TaW3 (Ama2) was studied in optB88-vdW, where its density of states within about 0.2 eV of the Fermi level equals 0.652 states/eV per atom.
Within DFT-PBEsol, Fe3CoB4 (Pm) (+2% uniaxial strain along [001], other dimensions held) is found to have a density of states within about 0.2 eV of the Fermi level of 0.699 states/eV per atom, a spin polarisation near the Fermi level of -72.02 %, a largest spin moment on one atom of 1.261 μB, an energy relative to the unstrained cell of 3.649 meV/atom and a uniaxial stress, positive in tension of 7.641 GPa.
PdNiGe2 (P21/m) was studied in DFT (r2SCAN), where its density of states within about 0.2 eV of the Fermi level equals 0.308 states/eV per atom.
BaPbH6 (R-3m) was studied in WC (remark: doubtful), where its density of states within about 0.2 eV of the Fermi level equals 0.030 states/eV per atom.